In<sub>8</sub>AlAs<sub>9</sub> (I-4m2), (1 1 0) facet; r2SCAN+rVV10; surface energy: 0.9 J/m2
Fe<sub>5</sub>Co<sub>4</sub>Ge (Cmmm), (1 5 1) facet; r2SCAN; surface energy: 2.4 J/m2
Zn4GeTe5 (Imm2), (152) surface; r2SCAN+rVV10; surface energy: 0.3 J/m2
Ca<sub>3</sub>Y<sub>2</sub>GeS<sub>4</sub> (Cm), (2 0 -1) facet; r2SCAN; surface energy: 0.7 J/m2
Ti3Ru6AlGe2 (Immm), (132) surface; r2SCAN; surface energy: 2.5 J/m2
LiGdAg2Ir2(SO4)6 (Cc), (011) surface; r2SCAN (remark: perhaps lowered by a distortion); surface energy: 0.7 J/m2
CoNi<sub>6</sub>N (R-3), (02-21) facet; r2SCAN; surface energy: 2.1 J/m2
AlTaN<sub>2</sub> (P3m1), (01-13) facet; r2SCAN; surface energy: 2.1 J/m2
Sc15N17 (P4/mmm), (112) surface; r2SCAN+rVV10; surface energy: 1.5 J/m2
Pt<sub>9</sub>As<sub>6</sub>Te<sub>2</sub> (Fm-3m), (1 1 0) facet; r2SCAN+rVV10; surface energy: 0.9 J/m2
ZnAu<sub>2</sub>O<sub>4</sub> (Fddd), (1 3 1) facet; r2SCAN; surface energy: 0.9 J/m2
AcNi<sub>2</sub>As<sub>2</sub> (P4/nmm), (1 0 2) facet, spin-paired calculation; r2SCAN; surface energy: 1.0 J/m2
rhodium trifluoride (R-3c), (01-12) facet, alternate slab termination; r2SCAN (remark: may be polar); surface energy: 1.3 J/m2
As<sub>3</sub>Se<sub>4</sub> (C2/m), (3 1 -1) facet; r2SCAN+D4 (remark: perhaps lowered by a distortion); surface energy: 0.1 J/m2
ZrGa<sub>2</sub>Ge (I-4m2), (1 1 0) facet; r2SCAN; surface energy: 1.1 J/m2
Hf<sub>2</sub>TiO<sub>6</sub> (P2<sub>1</sub>/c), (1 1 -1) facet; r2SCAN+U; surface energy: 1.3 J/m2
Sc3Zr2Bi3 (P63/mcm), (10-12) surface; r2SCAN+rVV10; surface energy: 1.3 J/m2
Pd<sub>6</sub>SiSb (Pmc2<sub>1</sub>), (2 1 0) facet; r2SCAN; surface energy: 1.2 J/m2
Li<sub>2</sub>FeAlO<sub>4</sub> (C222<sub>1</sub>), (3 3 2) facet; r2SCAN+U (remark: may be polar); surface energy: 1.4 J/m2
Cu<sub>3</sub>ScO<sub>6</sub> (Cmmm), (2 4 1) facet; r2SCAN+U+rVV10; surface energy: 1.2 J/m2
type-I clathrate Ge (Pm-3n), (210) surface; r2SCAN (remark: may be polar); surface energy: 0.9 J/m2; vs expt.: Ge (Fd-3m): surface energy 1.06 J/m² ({111} implied)
Ti<sub>3</sub>SiN<sub>2</sub> (P6<sub>3</sub>/mmc), (10-11) facet; r2SCAN; surface energy: 1.9 J/m2
PaGa<sub>3</sub> (P6<sub>3</sub>/mmc), (20-21) facet; r2SCAN; surface energy: 1.3 J/m2
NbOsSi (Pnma), (210) surface; r2SCAN; surface energy: 2.4 J/m2